{"formula": "trigonal TaW3S4Se4", "sg": "P3m1, no. 156", "case": "Nb_W (site 3 of 3), 1/9 substitution", "xc": "DFT (LDA)", "remark": "doubtful: it includes the strain energy of another functional's geometry", "substitutional energy [eV]": -0.98}
{"formula": "hexagonal W3MoSe8", "sg": "P-6m2, no. 187", "case": "Cr_W (site 2 of 2), 1/9 substitution", "xc": "rev-vdW-DF2", "remark": "doubtful", "substitutional energy [eV]": 0.33}
{"formula": "trigonal Hf3Rh3Si2Ge", "sg": "P3, no. 143", "case": "As_Si (next to 3 Hf and 6 Rh), 1/6 substitution", "xc": "DFT-PBE", "remark": "doubtful: it includes the strain energy of another functional's geometry", "substitutional energy [eV]": 0.55}
{"formula": "PdTa2S3Se3", "case": "Bi_Se (site 1 of 3) in a sheet, 1/9 substitution", "xc": "DFT-PBE", "substitutional energy [eV]": 1.39}
{"formula": "trigonal Ga3Al3N5P", "sg": "P3m1, no. 156", "case": "Zn_Al (site 2 of 3), 1/9 substitution", "xc": "DFT-r2SCAN", "substitutional energy [eV]": 2.31}
{"formula": "ZrO2", "sg": "P42/nmc", "case": "Y substituting for Zr, 1 in 8", "xc": "DFT-r2SCAN", "substitutional energy [eV]": 2.46}
{"formula": "Sn2GeSi", "sg": "P3m1", "case": "In substituting for Ge (site 2 of 2), 1 in 8", "xc": "DFT-PBEsol", "substitutional energy [eV]": 0.39}
{"formula": "rhombohedral Sc2GaAlO6", "sg": "R3, no. 146", "case": "Sn_Ga, 1/4 substitution", "xc": "revPBE", "remark": "doubtful: it includes the strain energy of another functional's geometry", "substitutional energy [eV]": 2.58}
{"formula": "rhombohedral MgZnGe2O6", "sg": "R3, no. 146", "case": "H_O (3-fold site), 1/24 substitution", "xc": "r2SCAN+D3(BJ)-ATM", "remark": "doubtful: it includes the strain energy of another functional's geometry", "substitutional energy [eV]": 6.16}
{"formula": "R8 Ge", "sg": "R-3", "case": "P substituting for Ge (site 2 of 2), 1 in 32", "xc": "DFT-r2SCAN", "substitutional energy [eV]": 0.34}
{"formula": "rhombohedral Si3C", "sg": "R3m, no. 160", "case": "As_Si (next to 3 C), 1/21 substitution", "xc": "SCAN", "remark": "doubtful: it includes the strain energy of another functional's geometry", "substitutional energy [eV]": 1.07}
{"formula": "HfZrGeTiO8", "sg": "I-4", "case": "Nb substituting for Hf, 1 in 4", "xc": "AM05", "remark": "doubtful: it includes the strain energy of another functional's geometry", "substitutional energy [eV]": 3.73}
{"formula": "rhombohedral Ru2CoNiAl4", "sg": "R-3m, no. 166", "case": "Mn_Ru, 1/8 substitution", "xc": "PW91", "remark": "doubtful: it includes the strain energy of another functional's geometry", "substitutional energy [eV]": 1.27}
{"formula": "trigonal WMoS2Te2", "sg": "P3m1, no. 156", "case": "Nb_W, 1/4 substitution", "xc": "DFT (LDA)", "remark": "doubtful: it includes the strain energy of another functional's geometry", "substitutional energy [eV]": -1.38}
{"formula": "orthorhombic NiSi", "sg": "Pmmn, no. 59", "case": "Al_Si, 1/16 substitution", "xc": "DFT (LDA)", "remark": "doubtful: it includes the strain energy of another functional's geometry", "substitutional energy [eV]": -0.41}
{"formula": "hexagonal SnWTe4", "sg": "P-6m2, no. 187", "case": "Bi_Sn, 1/4 substitution", "xc": "MACE-MPA-0 (machine-learned potential)", "remark": "doubtful: it includes the strain energy of another functional's geometry", "substitutional energy [eV]": 0.06}
{"formula": "AuSn", "sg": "Cmcm", "case": "As substituting for Sn, under -1.5% of biaxial strain in the (11-20) plane, 1 in 16", "xc": "DFT-r2SCAN", "remark": "doubtful: it includes the strain energy of another functional's geometry", "substitutional energy [eV]": 0.62}
{"formula": "cubic SrTiO3", "sg": "Pm-3m, no. 221", "case": "Ta_Ti, 1/7 substitution", "xc": "rev-vdW-DF2", "remark": "doubtful: it includes the strain energy of another functional's geometry", "substitutional energy [eV]": 0.58}
{"formula": "tetragonal MoCSi", "sg": "I4mm, no. 107", "case": "Al_C, 1/9 substitution", "xc": "DFT-r2SCAN", "substitutional energy [eV]": -2.40}
{"formula": "orthorhombic MgSe2O5", "sg": "Pbcn, no. 60", "case": "S_Se, 1/8 substitution", "xc": "DFT (LDA)", "remark": "doubtful: it includes the strain energy of another functional's geometry", "substitutional energy [eV]": -1.45}
{"formula": "antifluorite Li2Se", "case": "Cl_Se, 1/16 substitution", "xc": "r2SCAN+D4", "substitutional energy [eV]": 1.51}
{"formula": "trigonal WTaSe3Te", "sg": "P3m1, no. 156", "case": "Ga_W, 1/4 substitution", "xc": "rev-vdW-DF2", "substitutional energy [eV]": 2.30}
{"formula": "InTe", "case": "Sn_In in a sheet, 1/18 substitution", "xc": "DFT-PBEsol", "substitutional energy [eV]": 0.97}
{"formula": "tetragonal Ga3AsSb2", "sg": "I-4m2, no. 119", "case": "Si_As, 1/5 substitution", "xc": "DFT-PBEsol", "substitutional energy [eV]": 1.05}
{"formula": "W3HfS8", "sg": "P-6m2", "case": "Sc substituting for W (site 2 of 2), 1 in 9", "xc": "PBE+D3(BJ)", "substitutional energy [eV]": -0.56}
{"formula": "willemite-II Si3N4", "sg": "I-43d", "case": "In substituting for Si, 1 in 12", "xc": "PET-OMat-S (machine-learned potential)", "substitutional energy [eV]": 4.36}
{"formula": "hexagonal Zr3Nb2Ga3", "sg": "P6_3/mcm, no. 193", "case": "Zn_Ga, 1/12 substitution", "xc": "MACE-MPA-0 (machine-learned potential)", "substitutional energy [eV]": 1.03}
{"formula": "Nb2SSe3", "sg": "P3m1", "case": "N substituting for S, 1 in 4", "xc": "PBE+D3(BJ)", "substitutional energy [eV]": 1.41}
{"formula": "orthorhombic HfZrTi2O8", "sg": "Imm2, no. 44", "case": "Sb_Ti (site 1 of 2), 1/6 substitution", "xc": "DFT-PBE", "substitutional energy [eV]": 5.69}
{"formula": "trigonal Pt6TiSi2", "sg": "P3, no. 143", "case": "Zn_Si (site 1 of 2), 1/6 substitution", "xc": "DFT-PBEsol", "substitutional energy [eV]": 0.41}
{"formula": "monoclinic NbVO5", "sg": "Cm, no. 8", "case": "Sn_Nb, 1/4 substitution", "xc": "DFT-PBEsol", "substitutional energy [eV]": 5.92}
{"formula": "GaAlO3", "case": "Zn_Ga in a sheet, 1/7 substitution", "xc": "AM05", "remark": "doubtful: it includes the strain energy of another functional's geometry", "substitutional energy [eV]": 1.66}